At the r²SCAN molecular dynamics level, the recoil ejection of AlO from the surface of initially clean Al(110) with 4.4 O atoms added per nm² (kick along the outward normal to the entire AlO group with the ligands it shares with neighbours, 1 Al–Al, 3 Al–O and 1 O–Al surface bonds, Al 0.94 Å beneath the top atom, cell area 0.90 nm², 0 K) (remark: not checked against measurements) shows an estimated residual outward kinetic energy of Al2O after escape, for a recoil energy of 11.85 eV of 0.48 eV, an estimated residual outward kinetic energy of Al2O after escape, for a recoil energy of 12.24 eV of 0.35 eV, an estimated residual outward kinetic energy of Al2O after escape, for a recoil energy of 13.06 eV of 0.56 eV, an estimated residual outward kinetic energy of Al2O after escape, for a recoil energy of 13.78 eV of 0.71 eV and an estimated residual outward kinetic energy of Al2O after escape, for a recoil energy of 14.8 eV of 1.82 eV.